Task: estimate the DFT (r2SCAN) result for an excess boron atom in a-Al60Ti40 (cell average, transition state limiting the easiest long-range path) (remark: a learned potential made the glass).
Answer: distance from B to the nearest host atom 2.07 Å and first-shell coordination number of B 5.3